DFT results

* amorphous MgSiO3, one N2 molecule, at one cell's bottleneck, in a ring of 3 Mg, 3 Si and 6 O atoms, centred 1.86 Å from the nearest atom of the undisturbed glass, closest contact N to O 2.41 Å: PBE0-D3(BJ) on r²SCAN+rVV10 geometries (remark: not checked against measurements; a learned potential made the glass; bonds of the glass change; one of the path's saddles is unconfirmed, so the barrier may be too low; a lower path may be missing) permeation activation energy E_P (maximum along the most favorable pathway through the glass, measured from the free gas) 3.55 eV, diffusion activation energy E_D (maximum along the most favourable pathway through the glass, measured from the most stable site) 3.24 eV
* vitreous GeSe₂, one N2 molecule: PBE0-D3(BJ) on r²SCAN+rVV10 geometries (remark: not checked against measurements; a learned potential made the glass; in some cells the top is approximate, as no saddle converged) 5-cell median of the bottleneck energy on the easiest permeation path through the glass, relative to the permeant in vacuum 0.56 eV